First-principles data

compound, case, functional, remark, Al 2p3/2 core-level shift with respect to the substrate line [eV]
clean (0001)-oriented α-Al2O3 surface, "surface Al atom (bonded to 3 O, and to C of the adsorbate; 0.4 Å above the adsorbate-free surface's top heavy atom; one of 2 alike) beside intact adsorbed AlMe2(OiPr), areal coverage of 0.73 per square nanometer", PBEsol ΔSCF on r2SCAN+rVV10 geometries, "its lab check passed, but had no case like this; at best metastable, as a reacted form is lower", 0.25